Formula  Space group  Case  Functional  Remark  Result
TiRuFeGe  F-43m  -  DFT (PBEsol)  doubtful: the gap is so narrow that the bands may be crossed or inverted  calculated bandgap 0.08 eV
delafossite CuAlO₂  R-3m  Pb substituting for Al (Pb_Al), 1 in 13  DD-RSH-CAM  -  calculated E_LUMO − E_HOMO 1.892 eV; total magnetic moment per cell 1 μB; largest local magnetic moment (spin contribution) 0.214 μB
hexagonal elpasolite Cs₂NaGaF₆  -  -  CAM-B3LYP  -  calculated largest energy gap near the Fermi level 12.13 eV; calculated E_LUMO − E_HOMO 12.13 eV
LaAg  Pnma  -  r2SCAN meta-GGA  -  density ρ 7.159 g/cm³; ⟨d_NN⟩ 3.084 Å; lattice constant a 7.739 Å; b 4.961 Å; unit-cell edge length c 5.963 Å; average distance between Ag and its 9 nearest neighbours 3.195 Å
ordered Mg₀.₈Zn₀.₂Se  I-4m2  -  DFT (PBEsol)  -  calculated bandgap 2.13 eV
Ba2ScRuO6  Fm-3m  La substituting for Ba, 1 in 6  HSE06 hybrid DFT  not the ground state  D(E) averaged from about 0.4 eV below to about 0.4 eV above E_F 0.088 states/eV per atom; degree of spin polarisation around E_F -100 %; total magnetic moment per cell 8 μB; largest local magnetic moment (spin contribution) 1.793 μB
Mg₃Ga  -  (111) slab, about 12 Å thick, with Al for the outermost Ga  r2SCAN meta-GGA  doubtful  D(E) averaged from about 0.2 eV below to about 0.2 eV above E_F 0.345 states/eV per atom
Ti₂MoAu  P4/mmm  (110) surface plane, 11.3 Å film  HSE06 hybrid DFT  -  calculated bandgap 0.00 eV
Mg₃MoN₄  C2/m  -  HISS  -  calculated minimum direct band gap 3.958 eV
AgAuIn₂Te₈  P-1  -  MACE-MPA-0 (machine-learned potential)  -  atomic volume 30.9 Å³/atom
GaSi₂GeC₃N  Pm  -  HSE06 hybrid DFT  -  Voigt–Reuss–Hill shear modulus 167.2 GPa; aggregate Young's modulus Y (VRH) 398.7 GPa; ΔH_mix relative to GaSi₃C₃N (Pm) and GaGe₃C₃N (Pm) -13.30 meV/atom; Poisson's ratio (Hill) 0.192; Vickers hardness (empirical model) 25.25 GPa; polycrystalline P-wave velocity 9.613 km s⁻¹
La₃Pt₂Cu₄  -  (001) slab, about 8 Å thick ({10-11} on the underlying hexagonal axes), with Ag for the outermost Cu  DFT (PBEsol)  -  calculated bandgap 0.00 eV